Calculated properties

Q: What does r²SCAN give for FeNiAs4 (space group P2/m)?
A: The maximum local magnetic moment is 0.98 μ_B, the μ_0M is 0.00 T, the absolute spin polarisation at the Fermi level is 0.00 % and the energetic preference for ferromagnetism over the lowest-lying alternative ordering is -6 meV per magnetic atom.

Task: estimate the r²SCAN result for FeMn3SiB4 (space group Immm).
Answer: maximum local magnetic moment 2.26 μ_B, μ_0M 0.00 T, absolute spin polarisation at the Fermi level 0.00 % and energetic preference for ferromagnetism over the lowest-lying alternative ordering -6 meV per magnetic atom

Q: What does r²SCAN give for MoNiN2 (space group P-6m2) (remark: the magnetic order is undecided)?
A: The maximum local magnetic moment is 0.14 μ_B, the μ_0M is 0.11 T, the absolute spin polarisation at the Fermi level is 20 % and the energetic preference for ferromagnetism over the lowest-lying alternative ordering is 0.3 meV per magnetic atom.

Q: What does r2SCAN+U give for AlTi15O32 (space group I-4m2) (remark: the magnetic order is undecided)?
A: The maximum local magnetic moment is 0.16 μ_B, the μ_0M is 0.02 T and the energetic preference for ferromagnetism over the lowest-lying alternative ordering is 0.0 meV per magnetic atom.

Task: estimate the r2SCAN+rVV10 result for InBa4N2 (space group C2/m).
Answer: maximum local magnetic moment 0.34 μ_B, μ_0M 0.00 T, absolute spin polarisation at the Fermi level 0.00 % and energetic preference for ferromagnetism over the lowest-lying alternative ordering -72 meV per magnetic atom

Task: estimate the r²SCAN result for CrCa2N3 (space group C2/c).
Answer: maximum local magnetic moment 0.58 μ_B, μ_0M 0.00 T and energetic preference for ferromagnetism over the lowest-lying alternative ordering -6 meV per magnetic atom

Q: What does r²SCAN give for NiFe2Si3 (space group P2_12_12_1)?
A: The maximum local magnetic moment is 1.23 μ_B, the μ_0M is 0.00 T, the absolute spin polarisation at the Fermi level is 0.00 % and the energetic preference for ferromagnetism over the lowest-lying alternative ordering is -8 meV per magnetic atom.

Task: estimate the r²SCAN result for Fe2Si (space group P-3m1).
Answer: maximum local magnetic moment 2.75 μ_B and μ_0M 1.37 T

Q: What does r2SCAN+rVV10 give for In2V3Cl8 (space group P63/mmc) (remark: the magnetic order is undecided)?
A: The maximum local magnetic moment is 2.44 μ_B, the μ_0M is 0.00 T and the energetic preference for ferromagnetism over the lowest-lying alternative ordering is -37.9 meV per magnetic atom.

Q: What does r²SCAN give for Ti4GdC2O4 (space group Cmc2_1) (remark: the magnetic order is undecided)?
A: The maximum local magnetic moment is 6.83 μ_B, the μ_0M is 0.64 T, the absolute spin polarisation at the Fermi level is 4 % and the energetic preference for ferromagnetism over the lowest-lying alternative ordering is 0.0 meV per magnetic atom.

Task: estimate the r2SCAN+U result for W4Na15O20 (space group P-1) (remark: the magnetic order is undecided).
Answer: maximum local magnetic moment 0.60 μ_B

Task: estimate the r2SCAN+U result for Ti2Cr2O7 (space group P-1).
Answer: maximum local magnetic moment 2.39 μ_B, μ_0M 0.00 T and energetic preference for ferromagnetism over the lowest-lying alternative ordering -14 meV per magnetic atom

Q: What does r²SCAN give for Ca4Tc5O20 (space group C2/c) (remark: the magnetic order is undecided)?
A: The maximum local magnetic moment is 0.30 μ_B, the μ_0M is 0.09 T, the absolute spin polarisation at the Fermi level is 100 % and the energetic preference for ferromagnetism over the lowest-lying alternative ordering is 3 meV per magnetic atom.

Task: estimate the r²SCAN result for CoAc2O4 (space group I4/mmm).
Answer: maximum local magnetic moment 2.40 μ_B and μ_0M 0.00 T

Task: estimate the r²SCAN result for SnFeHf (space group F-43m).
Answer: maximum local magnetic moment 2.04 μ_B, μ_0M 0.35 T and absolute spin polarisation at the Fermi level 28 %

Q: What does r²SCAN give for Pt5Ni2Co5 (space group P-1)?
A: The maximum local magnetic moment is 2.22 μ_B, the μ_0M is 1.05 T, the absolute spin polarisation at the Fermi level is 62 % and the energetic preference for ferromagnetism over the lowest-lying alternative ordering is 31 meV per magnetic atom.

Task: estimate the r²SCAN result for Hf3PdAl2 (space group Fd-3m) (remark: the magnetic order is undecided).
Answer: maximum local magnetic moment 0.15 μ_B, μ_0M 0.11 T, absolute spin polarisation at the Fermi level 16 % and energetic preference for ferromagnetism over the lowest-lying alternative ordering 2 meV per magnetic atom

Q: What does r²SCAN give for Al17WZr36C18 (space group P-6m2) (remark: the magnetic order is undecided)?
A: The maximum local magnetic moment is 0.10 μ_B, the μ_0M is 0.01 T and the absolute spin polarisation at the Fermi level is 1 %.

Q: What does r2SCAN+rVV10 give for Nb4O5 (space group P4_2/nmc)?
A: The maximum local magnetic moment is 0.17 μ_B, the μ_0M is 0.00 T and the energetic preference for ferromagnetism over the lowest-lying alternative ordering is -13 meV per magnetic atom.

Task: estimate the HSE result for Ti16Ge7WO48 (space group P222) (remark: the magnetic order is undecided).
Answer: maximum local magnetic moment 0.62 μ_B and μ_0M 0.02 T

Q: What does r2SCAN+rVV10 give for MoNiBi4 (space group P21212)?
A: The maximum local magnetic moment is 1.71 μ_B, the μ_0M is 0.00 T, the absolute spin polarisation at the Fermi level is 0.00 % and the energetic preference for ferromagnetism over the lowest-lying alternative ordering is -28 meV per magnetic atom.

Task: estimate the r2SCAN+rVV10 result for Rb2ZnBeFeTe4 (space group C2/c).
Answer: maximum local magnetic moment 3.36 μ_B, μ_0M 0.00 T and energetic preference for ferromagnetism over the lowest-lying alternative ordering -1 meV per magnetic atom

Task: estimate the r2SCAN+rVV10 result for TaSe2 (space group Ama2).
Answer: maximum local magnetic moment 0.42 μ_B, μ_0M 0.00 T, absolute spin polarisation at the Fermi level 0.00 % and energetic preference for ferromagnetism over the lowest-lying alternative ordering -10 meV per magnetic atom

Task: estimate the r²SCAN result for Zr4Mn3Fe3Ni2 (space group C2/m).
Answer: maximum local magnetic moment 3.26 μ_B, μ_0M 0.81 T, absolute spin polarisation at the Fermi level 16 % and energetic preference for ferromagnetism over the lowest-lying alternative ordering 30 meV per magnetic atom

Task: estimate the r²SCAN result for Cu4LuSr2O8 (space group Cmmm).
Answer: maximum local magnetic moment 0.46 μ_B, μ_0M 0.00 T, absolute spin polarisation at the Fermi level 0.00 % and energetic preference for ferromagnetism over the lowest-lying alternative ordering -31 meV per magnetic atom

Q: What does r2SCAN+U give for Li3BiNi2O6 (space group Fddd)?
A: The maximum local magnetic moment is 1.68 μ_B, the μ_0M is 0.00 T and the energetic preference for ferromagnetism over the lowest-lying alternative ordering is -41 meV per magnetic atom.

Task: estimate the r²SCAN result for Co5FeLu2B2 (space group P4/mbm).
Answer: maximum local magnetic moment 3.16 μ_B, μ_0M 0.50 T, absolute spin polarisation at the Fermi level 21 % and energetic preference for ferromagnetism over the lowest-lying alternative ordering 9 meV per magnetic atom

Q: What does r²SCAN give for Ni3In2Rh3O12 (space group R3)?
A: The maximum local magnetic moment is 1.36 μ_B, the μ_0M is 0.17 T, the absolute spin polarisation at the Fermi level is 100 % and the energetic preference for ferromagnetism over the lowest-lying alternative ordering is 16.9 meV per magnetic atom.

Q: What does r²SCAN give for CoMgGe (space group P4/nmm) (remark: the magnetic order is undecided)?
A: The maximum local magnetic moment is 0.36 μ_B, the μ_0M is 0.00 T, the absolute spin polarisation at the Fermi level is 0.00 % and the energetic preference for ferromagnetism over the lowest-lying alternative ordering is -1 meV per magnetic atom.

Q: What does r²SCAN give for GaRh3MnSi (space group P3m1)?
A: The maximum local magnetic moment is 3.90 μ_B, the μ_0M is 0.72 T, the absolute spin polarisation at the Fermi level is 42 % and the energetic preference for ferromagnetism over the lowest-lying alternative ordering is 23 meV per magnetic atom.

Task: estimate the r2SCAN+rVV10 result for CeTeCl (space group Pnma) (remark: the magnetic order is undecided).
Answer: maximum local magnetic moment 1.01 μ_B and μ_0M 0.00 T

Task: estimate the r2SCAN+U result for Ni15Y16PoO56 (space group R-3m) (remark: the magnetic order is undecided).
Answer: maximum local magnetic moment 0.64 μ_B, μ_0M 0.02 T and absolute spin polarisation at the Fermi level 100 %